Calculated properties

Hf4 N3 in R3m, rhombohedral | DFT-LDA | volumetric mass density: 14.14 g/cm3 | decomposition energy (negative if stable): 44 meV/atom | N(E_F): 0.65 per eV per atom
In1 Mg3 in R-3m, rhombohedral | r2SCAN+rVV10 | volumetric mass density: 3.54 g/cm3 | decomposition energy (negative if stable): -11 meV/atom | cohesive energy: 2.14 eV atom⁻¹ | N(E_F): 0.40 per eV per atom
Ga4 Ge1 S4 in Pa-3, cubic | r²SCAN | volumetric mass density: 4.17 g/cm3 | decomposition energy (negative if stable): 8 meV/atom | cohesive energy: 3.69 eV atom⁻¹
Pb7HgTi8O24 in P4mm | B3LYP | volumetric mass density: 7.05 g/cm3 | decomposition energy (negative if stable): 31 meV/atom
orthorhombic Y2W3O12 in Pbcn | r²SCAN | volumetric mass density: 4.27 g/cm3 | decomposition energy (negative if stable): 17 meV/atom | cohesive energy: 6.74 eV atom⁻¹; vs experimental value: density = 4.4 g/cm³
CaMnF6 in R-3 | r2SCAN+U | volumetric mass density: 3.13 g/cm3 | decomposition energy (negative if stable): -39 meV/atom; vs experimental value: density = 3.07 g/cm³ (LiSbF6 type, powder, X-ray density)
magnesium monoxide | r2SCAN+rVV10 | volumetric mass density: 3.65 g/cm3 | decomposition energy (negative if stable): -1591 meV/atom | cohesive energy: 5.37 eV atom⁻¹; vs experimental value: density = 3.6 g/cm³ (periclase, 298 K), cohesive energy = 1000 kJ/mol, or 5.182 eV per atom
Ni10 P3 Sn1 in P-3m1, trigonal | r²SCAN | volumetric mass density: 8.33 g/cm3 | decomposition energy (negative if stable): -10 meV/atom | cohesive energy: 4.71 eV atom⁻¹ | N(E_F): 0.32 per eV per atom
Ag2 Mg1 S4 Si1 in Pc, monoclinic | r²SCAN | volumetric mass density: 3.79 g/cm3 | decomposition energy (negative if stable): 3 meV/atom | cohesive energy: 3.78 eV atom⁻¹
chalcopyrite copper indium ditelluride | r2SCAN+rVV10 | volumetric mass density: 6.04 g/cm3 | decomposition energy (negative if stable): -27 meV/atom | cohesive energy: 3.28 eV atom⁻¹; vs experimental value: density = 6.1 g/cm³ (chalcopyrite), cohesive energy = 2.78 eV per atom (heat of atomization)
Ca2GaSe4 in P21/c | r2SCAN+rVV10 | volumetric mass density: 4.44 g/cm3 | decomposition energy (negative if stable): 86 meV/atom | cohesive energy: 4.11 eV atom⁻¹
ordered ZnSe₀.₈S₀.₂ in R3m, rhombohedral | r²SCAN | volumetric mass density: 5.07 g/cm3 | decomposition energy (negative if stable): 8 meV/atom | cohesive energy: 2.90 eV atom⁻¹
Mg1 Te3 Zn2 in Cc, monoclinic | r²SCAN | volumetric mass density: 4.93 g/cm3 | decomposition energy (negative if stable): 13 meV/atom | cohesive energy: 2.63 eV atom⁻¹
As2 Ge2 Se5 in P-3m1, trigonal | r²SCAN | volumetric mass density: 5.48 g/cm3 | decomposition energy (negative if stable): 132 meV/atom | cohesive energy: 3.01 eV atom⁻¹
Nb4 Si3 V1 in I4/mcm, tetragonal | r²SCAN | volumetric mass density: 6.87 g/cm3 | decomposition energy (negative if stable): 10 meV/atom | cohesive energy: 6.26 eV atom⁻¹ | N(E_F): 0.41 per eV per atom
O16 Ti3 V5 in Cm, monoclinic | r2SCAN+U | volumetric mass density: 4.14 g/cm3 | decomposition energy (negative if stable): 124 meV/atom
Ga1 Sb1 Se3 in Cmc2₁, orthorhombic | r2SCAN+rVV10 | volumetric mass density: 5.18 g/cm3 | decomposition energy (negative if stable): 31 meV/atom | cohesive energy: 3.25 eV atom⁻¹
Mg4Ag2Ga5 in P2/m | r²SCAN | volumetric mass density: 5.49 g/cm3 | decomposition energy (negative if stable): 47 meV/atom | cohesive energy: 2.55 eV atom⁻¹ | N(E_F): 0.32 per eV per atom
In1 Nb1 S2 in P-6m2, hexagonal | r2SCAN+rVV10 | volumetric mass density: 5.53 g/cm3 | decomposition energy (negative if stable): -22 meV/atom | cohesive energy: 4.95 eV atom⁻¹ | N(E_F): 0.35 per eV per atom
Fe1 Si2 Y1 in Cmcm, orthorhombic | r²SCAN | volumetric mass density: 4.98 g/cm3 | decomposition energy (negative if stable): 27 meV/atom | cohesive energy: 5.13 eV atom⁻¹ | N(E_F): 0.30 per eV per atom
C1 Ru2 Sc3 Zn1 in P4/mmm, tetragonal | r²SCAN | volumetric mass density: 6.21 g/cm3 | cohesive energy: 5.29 eV atom⁻¹ | N(E_F): 0.70 per eV per atom
Au17 La2 in R-3m, rhombohedral | r²SCAN | volumetric mass density: 15.98 g/cm3 | decomposition energy (negative if stable): 26 meV/atom | cohesive energy: 3.78 eV atom⁻¹ | N(E_F): 0.40 per eV per atom
ordered Mg₀.₂Zn₀.₈S in P3m1, trigonal | r2SCAN+rVV10 | volumetric mass density: 3.71 g/cm3 | decomposition energy (negative if stable): 23 meV/atom | cohesive energy: 3.48 eV atom⁻¹
Ag2 Mg1 S1 Se3 Si1 in Pc, monoclinic | r²SCAN | volumetric mass density: 4.59 g/cm3 | decomposition energy (negative if stable): 24 meV/atom | cohesive energy: 3.50 eV atom⁻¹
Cd2 Hg1 Se3 in Cc, monoclinic | r2SCAN+rVV10 | volumetric mass density: 6.41 g/cm3 | decomposition energy (negative if stable): 12 meV/atom | cohesive energy: 2.47 eV atom⁻¹
Hf3InC in Pm-3m, no spin | r²SCAN | volumetric mass density: 12.07 g/cm3 | cohesive energy: 6.36 eV atom⁻¹ | N(E_F): 0.409 per eV per atom
Ta5N6 in P63/mcm | r²SCAN | volumetric mass density: 13.06 g/cm3 | decomposition energy (negative if stable): 220 meV/atom | cohesive energy: 7.34 eV atom⁻¹ | N(E_F): 0.49 per eV per atom
Ge5 Y2 in Pmmn, orthorhombic | r²SCAN | volumetric mass density: 6.10 g/cm3 | decomposition energy (negative if stable): 38 meV/atom | cohesive energy: 4.50 eV atom⁻¹ | N(E_F): 0.33 per eV per atom
Ag8 F28 Ga4 Ir1 Mg3 in Pm, monoclinic | r²SCAN | volumetric mass density: 5.61 g/cm3 | decomposition energy (negative if stable): 53 meV/atom | cohesive energy: 3.96 eV atom⁻¹ | N(E_F): 0.10 per eV per atom
As1 Pd1 Tb1 in Pnma, orthorhombic | r²SCAN | volumetric mass density: 9.76 g/cm3 | decomposition energy (negative if stable): -5 meV/atom | N(E_F): 0.02 per eV per atom
Fe3 Os1 Sc2 in P6₃/mmc, hexagonal | r²SCAN | volumetric mass density: 8.21 g/cm3 | decomposition energy (negative if stable): 19 meV/atom | cohesive energy: 5.27 eV atom⁻¹ | N(E_F): 0.34 per eV per atom
Ag1 Pd6 Ta1 in P4/mmm, tetragonal | r²SCAN | volumetric mass density: 12.54 g/cm3 | decomposition energy (negative if stable): -7 meV/atom | cohesive energy: 4.76 eV atom⁻¹ | N(E_F): 0.58 per eV per atom